| Formula | Space group | System | Theory | Formation enthalpy [eV] |
|---|---|---|---|---|
| orthorhombic W$_2$Ir$_5$Pt | Amm2 | neutral platinum-site vacancy, 32-atom simulation cell, with respect to the elemental phases | MACE-MPA-0 (machine-learned potential) | 2.3 |